Calculated properties

fluorinated α-Al2O3(0001), with 15.3 F per nm², reaction Al* + F* + CF3COOH(g) → Al(CF3COO)* + HF(g) at a top Al atom (originally bonded to 3 O and 3 F), 1.37 nm² cell; HSE06-D3(BJ)//r²SCAN+rVV10 (remark: not checked against measurements); reaction energy of the ligand's uptake 0.81 eV
(100) face of β-ZrF<sub>4</sub>, reaction Zr(OCH3)2* + F* + CH3OH(g) → Zr(OCH3)3* + HF(g) at a top Zr atom (originally bonded to 6 F), A = 1.54 nm² per surface cell; HSE06-D3(BJ)//r²SCAN+rVV10 (remark: not checked against measurements; a state may be metastable); reaction energy of the ligand's uptake 0.48 eV
AlF<sub>3</sub> in the amorphous phase, reaction Al(acac)* + F* + Hacac(g) → Al(acac)2* + HF(g) at a top Al atom (originally bonded to 5 F), A = 1.39 nm² per surface cell; HSE06-D3(BJ)//r²SCAN+rVV10 (remark: not checked against measurements; crowded by its periodic images; one site of one small amorphous model); reaction energy of the ligand's uptake -0.69 eV
amorphous HfO<sub>2</sub> with 6.7×10¹⁴ F atoms/cm², reaction HfH3* + F* + SiH4(g) → HfH4* + SiH3F(g) at a top Hf atom (originally bonded to 5 F and 1 O), A = 1.19 nm² per surface cell; HSE06-D3(BJ)//r²SCAN+rVV10 (remark: not checked against measurements; one patch of a glass that a learned potential made; the surface is metastable, as it has a lower form); reaction energy of the ligand's uptake 0.90 eV
(100)-oriented HfF<sub>4</sub> surface, reaction Hf* + TMEDA(g) → Hf(TMEDA)* (TMEDA = tetramethylethylenediamine) at a top Hf atom (originally bonded to 6 F), A = 1.52 nm² per surface cell; rev-vdW-DF2//r²SCAN+rVV10 (remark: not checked against measurements); reaction energy of the ligand's uptake -1.48 eV
GaF<sub>3</sub>(01-12) surface at a six-coordinate site, reaction Ga(CH3)* + F* + CH4(g) → Ga(CH3)2* + HF(g) at a top Ga atom (originally bonded to 6 F), A = 2.01 nm² per surface cell; r²SCAN+rVV10 (remark: not checked against measurements; a state may be metastable); reaction energy of the ligand's uptake 1.91 eV
β-ZrF4(-111), reaction Zr(CO)* + CO(g) → Zr(CO)2* at a top Zr atom (originally bonded to 6 F), 1.80 nm² cell; r²SCAN+rVV10 (remark: not checked against measurements; a state may be metastable); reaction energy of the ligand's uptake -0.08 eV
ScF3(100) at its fivefold site, reaction Sc* + F* + HCl(g) → ScCl* + HF(g) at a top Sc atom (originally bonded to 5 F), 1.62 nm² cell; HSE06-D3(BJ)//r²SCAN+rVV10 (remark: not checked against measurements); reaction energy of the ligand's uptake 0.04 eV
unmodified (-111) face of monoclinic-phase ZrO<sub>2</sub>, reaction Zr(acac)* + Hacac(g) → Zr(acac)2* + H* (on O) at a top Zr atom (originally bonded to 6 O), A = 1.33 nm² per surface cell; RPBE//r²SCAN+rVV10 (remark: not checked against measurements; a state may be metastable; crowded by its periodic images); reaction energy of the ligand's uptake -0.18 eV